{"formula": "Cu6TiWSe8", "sg": "No. 216", "xc": "PBEsol", "formation energy [eV/atom]": -0.38}
{"formula": "Y8P4TeSe3", "sg": "No. 44", "case": "at 0.5 GPa", "xc": "PBEsol", "density of states within about 0.4 eV of the Fermi level [states/eV per atom]": 0.358}
{"formula": "NbRu5CuAl5", "sg": "No. 119", "xc": "SevenNet-l3i5 (machine-learned potential)", "volume [Å³/atom]": 14.1}
{"formula": "AlBN2", "sg": "No. 25", "case": "at 4 GPa", "xc": "r2SCAN+rVV10", "remark": "doubtful", "mean electron effective mass [m_e]": 0.64}
{"formula": "Pd2PtHg2O8", "sg": "C2/m", "xc": "PBEsol", "mean electron effective mass [m_e]": 1.20}
{"formula": "Cs4Cu2PSb", "sg": "Amm2", "xc": "PET-OMat-S (machine-learned potential)", "remark": "without LO-TO splitting", "highest zone-center phonon frequency [cm-1]": 339}
{"formula": "C3H5ClN2Se", "sg": "No. 14", "xc": "PBE0", "calculated band gap [eV]": 5.94}
{"formula": "SiP2O7", "sg": "P63/m", "xc": "revTPSS", "hole mass (harmonic mean over directions) [m_e]": 1.859}
{"formula": "Li2HgSiS3Se", "sg": "No. 8", "xc": "BEEF-vdW", "volume [Å³/atom]": 22.0}
{"formula": "Al8C2S7O", "sg": "Cm", "xc": "PBEsol", "calculated band gap [eV]": 1.87}
{"formula": "ScInTeS5", "sg": "No. 1", "case": "on the lattice of InGaTeS5", "xc": "HSE06", "calculated smallest direct gap [eV]": 2.388, "hole mass (harmonic mean over directions) [m_e]": 1.771}
{"formula": "HgZn6S7", "sg": "R3m", "xc": "PBEsol", "hole mass (harmonic mean over directions) [m_e]": 0.510}